Formula; Symmetry; Functional; Remark; Formation energy per atom [eV/atom]
SnGa2In; Fm-3m; WC; -; 0.02
Ti3N2; R-3c; r2SCAN+D3(BJ); -; -1.69
Al2ZnCu2Se5; Cm; MACE-MPA-0 (machine-learned potential); -; -0.64
In4Rh3; R-3m; rSCAN; doubtful: it includes the strain energy of another functional's geometry; -0.47
Ti3ZrSi4; Pm; WC; -; -0.86
KNaTeBr6; P312; LDA; -; -1.23
Sc3In2P4N; Cm; SOGGA; doubtful: it includes the strain energy of another functional's geometry; -0.78
Sr2Zn3Al5; P-4m2; optB88-vdW; doubtful: it includes the strain energy of another functional's geometry; -0.34
Sc6SiGeC2; Fm-3m; HSE06; -; -0.84
Pd2TiHf3; P4mm; HSE06; doubtful: it includes the strain energy of another functional's geometry; -0.55
RhB2; Pmmn; TM; -; -0.10
InCd2N; R-3m; r²SCAN; -; 0.33
VWS3Te; P3m1; LDA; doubtful: it includes the strain energy of another functional's geometry; -0.76
MgCaSi2Ge; Pm; r²SCAN; -; -0.14
CrAlGa3; R-3m; HSE06; -; 0.05
SrCuGe; I41md; r²SCAN; -; -0.45
AgCsH2I4; I422; PBEsol; -; -0.44
ZnPb2Cd2Se5; R3m; PET-MAD-S 1.6 (machine-learned potential); -; -0.63
Ga6CuLa; P4/mmm; PET-OMAD-S (machine-learned potential); -; -0.33
Hg2Pb2SeTe3; R-3m; MS1; doubtful: it includes the strain energy of another functional's geometry; -0.17
BaPdInZn2; I4mm; SG4; -; -0.32
CdAu2SiSe3Te; Cm; LDA; -; -0.16
ZrPdNiSn; F-43m; LDA; doubtful: it includes the strain energy of another functional's geometry; -0.63
AuSeH; P-1; SCAN+rVV10; -; -0.07
Al6Co4RhAg; I4/mmm; PBEsol; -; -0.58
GdFClI; R3m; SevenNet-l3i5+D3(BJ) (machine-learned potential); -; -2.76
InAg2Au3; P-6m2; PET-OMat-S (machine-learned potential); -; 0.01
ScTiCu4SiAl; P4/mmm; r²SCAN; -; -0.34
yttrium oxybromide (YOBr); R-3m; r2SCAN+D3(BJ); -; -3.35
GaZnAg2; Cmmm; BEEF-vdW; -; 0.02
Cd3Zn2Te5; I-4m2; vdW-DF2; -; -0.46
La3Tl3S3TeSe2; Cm; PET-OMat-S (machine-learned potential); -; -1.45